Within BEEF-vdW, ZrNb<sub>2</sub>Mo<sub>2</sub> (Cmcm, orthorhombic) is found to have a DOS within ~0.2 eV of E<sub>F</sub> of 1.155 states/eV per atom.